Be1 Hg3 S2 Te2 [Cmm2, orthorhombic]
functional: PET-OMat-S (machine-learned potential)
remark: doubtful: the cell and its end members may not have kept one structure
mixing energy relative to BeHg$_3$Te$_4$ and BeHg$_3$S$_4$ in the P$\bar{4}$3m structure: 21.49 meV per atom